DFT results

Al<sub>2</sub>PtCo<sub>2</sub>IrTi<sub>2</sub> (P-4m2, #115)
functional: r2SCAN
remark: doubtful: the average over energy may be far from the value at the Fermi level itself, and can even change the other way
electronic density of states near the Fermi level (within about 0.4 eV): 0.297 states/eV per atom

AgPt<sub>6</sub>Hf (P4/mmm, #123), neutral silver antisite on the hafnium site, 32-atom simulation cell
functional: HSE06
electronic density of states near the Fermi level (within about 0.4 eV): 0.675 states/eV per atom

Au6AgIn2Sb (Cm), neutral Au vacancy (next to 1 Ag, 5 Au, 3 In and 1 Sb), 30-atom cell
functional: AM05
electronic density of states near the Fermi level (within about 0.4 eV): 0.320 states/eV per atom

Co<sub>3</sub>ZrHf<sub>2</sub> (P4/mmm, #123)
functional: PBEsol
electronic density of states near the Fermi level (within about 0.4 eV): 0.954 states/eV per atom
degree of spin polarisation around E<sub>F</sub>: -4.07 %
largest local spin magnetic moment μ<sub>spin</sub>: 0.828 μB

RhY<sub>3</sub>Si<sub>3</sub> (P-1, #2), silver on the rhodium site, 1 out of 4
functional: r2SCAN+SOC
electronic density of states near the Fermi level (within about 0.4 eV): 0.533 states/eV per atom

AgPt<sub>9</sub>Y<sub>2</sub> (P4/mmm, #123), neutral silver antisite on the platinum site (site 4 of 4), 24-atom simulation cell
functional: r2SCAN
electronic density of states near the Fermi level (within about 0.4 eV): 0.688 states/eV per atom

Y<sub>2</sub>LaMg<sub>5</sub> (I4/mmm, #139), neutral boron interstitial, 40-atom simulation cell
functional: rMS-RPBEl
electronic density of states near the Fermi level (within about 0.4 eV): 0.696 states/eV per atom

Ti<sub>3</sub>TaSi<sub>2</sub>Ge<sub>2</sub> (Pmm2, #25), niobium on the tantalum site, 1 out of 4
functional: r2SCAN+SOC
electronic density of states near the Fermi level (within about 0.4 eV): 0.517 states/eV per atom

monoclinic Na$_{2}$MnSnO$_{4}$ (sodium manganese tin oxide) (#10), neutral Mn vacancy (VMn), simulation box of 32 atoms
functional: r2SCAN
electronic density of states near the Fermi level (within about 0.4 eV): 0.041 states/eV per atom
degree of spin polarisation around E<sub>F</sub>: 95.41 %
total magnetic moment per cell: 13 μB
largest local spin magnetic moment μ<sub>spin</sub>: 4.322 μB

Mg<sub>5</sub>Sr (P6/mmm, #191), neutral hydrogen interstitial, 72-atom simulation cell
functional: r2SCAN
electronic density of states near the Fermi level (within about 0.4 eV): 0.526 states/eV per atom

CuAu<sub>5</sub>Mn (P4/mmm, #123), neutral manganese self-interstitial, 28-atom simulation cell
functional: vdW-DF-cx
electronic density of states near the Fermi level (within about 0.4 eV): 0.366 states/eV per atom
degree of spin polarisation around E<sub>F</sub>: -28.93 %
total magnetic moment per cell: 21.8 μB
largest local spin magnetic moment μ<sub>spin</sub>: 4.173 μB

CuAgBa<sub>2</sub> (P-1, #2), neutral carbon interstitial, 32-atom simulation cell
functional: vdW-DF2
electronic density of states near the Fermi level (within about 0.4 eV): 0.735 states/eV per atom

In<sub>2</sub>AgNi<sub>3</sub> (P-6m2, #187)
functional: HSE06
electronic density of states near the Fermi level (within about 0.4 eV): 0.427 states/eV per atom

Mo<sub>2</sub>WNbC<sub>2</sub> (P2<sub>1</sub>, #4), neutral hydrogen interstitial, 24-atom simulation cell
functional: SOGGA
electronic density of states near the Fermi level (within about 0.4 eV): 0.483 states/eV per atom

Zr3Mo3N4 (R32), neutral N vacancy (site 2 of 2), 40-atom cell
functional: HSE06
electronic density of states near the Fermi level (within about 0.4 eV): 0.372 states/eV per atom

Zr<sub>6</sub>HfMg (P4/mmm, #123), neutral zirconium antisite on the hafnium site, 32-atom simulation cell
functional: r2SCAN-L
electronic density of states near the Fermi level (within about 0.4 eV): 1.237 states/eV per atom

Ga<sub>6</sub>AuY (P4/mmm, #123), neutral gold vacancy defect, 32-atom simulation cell
functional: r2SCAN
electronic density of states near the Fermi level (within about 0.4 eV): 0.267 states/eV per atom

Ag<sub>4</sub>Ca<sub>3</sub>Sr (Pmm2, #25), neutral strontium vacancy defect, 32-atom simulation cell
functional: HSE06
electronic density of states near the Fermi level (within about 0.4 eV): 0.457 states/eV per atom

Pd<sub>5</sub>Pt<sub>5</sub>Fe<sub>2</sub> (C2/m, #12), copper on the palladium site (next to 2 Fe, 4 Pd and 6 Pt), 1 out of 15
functional: SOGGA11
electronic density of states near the Fermi level (within about 0.4 eV): 0.988 states/eV per atom
degree of spin polarisation around E<sub>F</sub>: -13.75 %
total magnetic moment per cell: 25.8 μB
largest local spin magnetic moment μ<sub>spin</sub>: 3.170 μB

Ni<sub>16</sub>Au<sub>3</sub>PdV<sub>4</sub> (P-43m, #215)
functional: r2SCAN
remark: doubtful: the average over energy may be far from the value at the Fermi level itself, and can even change the other way
electronic density of states near the Fermi level (within about 0.4 eV): 1.038 states/eV per atom

TiPd14Sn (P4/mmm), neutral Pd vacancy (site 2 of 5), 32-atom cell
functional: r2SCAN+SOC
electronic density of states near the Fermi level (within about 0.4 eV): 0.953 states/eV per atom

GaCuPt<sub>2</sub>Sr (I-4m2, #119), cadmium on the copper site, 1 out of 5
functional: rev-vdW-DF2
electronic density of states near the Fermi level (within about 0.4 eV): 0.435 states/eV per atom

SnZnCu<sub>2</sub>Se<sub>3</sub>Te (Cm, #8)
functional: N12
electronic density of states near the Fermi level (within about 0.4 eV): 0.157 states/eV per atom

TiMo3Se8 (P-6m2)
functional: GFN1-xTB (tight binding)
electronic density of states near the Fermi level (within about 0.4 eV): 0.249 states/eV per atom

TaS<sub>2</sub> (R-3m, #166), ruthenium on the tantalum site, 25% Ru substitution
functional: r2SCAN+rVV10
electronic density of states near the Fermi level (within about 0.4 eV): 0.470 states/eV per atom
degree of spin polarisation around E<sub>F</sub>: -19.86 %
total magnetic moment per cell: 1.839 μB
largest local spin magnetic moment μ<sub>spin</sub>: 1.274 μB

W4C3 (I4/mmm), N substituting for C (site 2 of 2), 1 in 15
functional: r2SCAN
electronic density of states near the Fermi level (within about 0.4 eV): 0.378 states/eV per atom

InPd (Pm-3m, #221), iron on the palladium site, 6.25% Fe substitution
functional: PBEsol
electronic density of states near the Fermi level (within about 0.4 eV): 0.395 states/eV per atom
degree of spin polarisation around E<sub>F</sub>: -8.18 %
largest local spin magnetic moment μ<sub>spin</sub>: 2.333 μB

NbRb<sub>2</sub>Cl<sub>6</sub> (Fm-3m, #225)
functional: HSE03
remark: doubtful: the average over energy may be far from the value at the Fermi level itself, and can even change the other way
electronic density of states near the Fermi level (within about 0.4 eV): 0.813 states/eV per atom

Zn<sub>3</sub>AgTi<sub>12</sub> (P4/mmm, #123), neutral zinc vacancy defect (site 2 of 2), 32-atom simulation cell
functional: PBEsol
electronic density of states near the Fermi level (within about 0.4 eV): 1.400 states/eV per atom

InPt<sub>6</sub>W (P4/mmm, #123), neutral platinum antisite on the tungsten site, 32-atom simulation cell
functional: PBEsol
electronic density of states near the Fermi level (within about 0.4 eV): 0.612 states/eV per atom

Mg4Au3Ga (P4/mmm), Si substituting for Ga, 1 in 4
functional: r2SCAN
electronic density of states near the Fermi level (within about 0.4 eV): 0.293 states/eV per atom

SnAlZn<sub>2</sub>Ba (I4mm, #107), gallium on the aluminum site, 1 out of 5
functional: r2SCAN
electronic density of states near the Fermi level (within about 0.4 eV): 0.323 states/eV per atom